{"compound": "HfZrO4", "space_group": "Pc", "system": "interstitial N, polar orthorhombic phase, Hf and Zr in alternate (001) planes, charge -3, on the O site with 2 Zr at 2.04 to 2.16 Å and 1 Hf at 2.13 Å, atom: Hf with 6 O at 2.04 to 2.37 Å and 1 N at 2.07 Å, 2.1 Å from the defect", "method": "PBEsol ΔSCF on r²SCAN geometries", "remark": "such values missed their lab check, which had only other elements; metastable, as the same atoms form a lower defect; the frozen core may make Hf's shifts 10 to 20% too large", "Hf 4f binding energy shift with respect to the pristine bulk [eV]": -0.65}
{"compound": "monoclinic HfO2", "space_group": "P21/c", "system": "Ti on Hf's site next to a vacancy of O, charge +2, on the O site with 3 Hf at 2.04 to 2.14 Å, atom: Hf with 6 O at 2.03 to 2.20 Å, 2.3 Å from the defect", "method": "r²SCAN ΔSCF", "remark": "such values missed their lab check, which had only other elements; the frozen core may make Hf's shifts 10 to 20% too large", "Hf 4f binding energy shift with respect to the pristine bulk [eV]": 0.54, "initial-state contribution to the Hf 4f core-level shift relative to the perfect crystal [eV]": 0.54, "core-hole screening component of the hafnium 4f XPS chemical shift vs. the defect-free crystal [eV]": 0.00}